Calculated properties

With harmonic transition-state theory on optB88-vdW//rev-vdW-DF2, we obtain for the reaction Rh(MeCp)(chd)* → Rh(cyclo[CH2CHCHCHCHCH])(MeCp)* + H* on Rh(211) precovered with 1.7 (MeCp) per nm² (1.78 nm² cell, chd: 1,3-cyclohexadiene) (remark: the same calculation in rev-vdW-DF2 missed its lab check on clean surfaces' barriers; the layer has a lower arrangement that the search missed; the barrier may be too high, as the path starts above the reactants' lowest state; the saddle has no imaginary mode on a rigid slab; DFT didn't follow the whole path; may be too fast, as any rise to the separated fragments isn't counted) a log10 of the reactive sticking coefficient at 300 °C, neglecting site blocking by the layer of 0.0.
Calculations on SiH(CH<sub>3</sub>)<sub>3</sub>* decomposition into SiH(CH<sub>3</sub>)<sub>2</sub>* and CH<sub>3</sub>* on the Mo(110) surface carrying 2.3 acac groups per nm² (1.75 nm² cell, acac: acetylacetonate) with harmonic transition-state theory on RPBE//rev-vdW-DF2 (remark: the layer has a lower arrangement that the search missed; only an estimate, as no saddle converged; may be too fast, as any rise to the separated fragments isn't counted; further bonds break past the saddle) yield a log10 of the reactive sticking coefficient at 300 °C, neglecting site blocking by the layer of -28.1.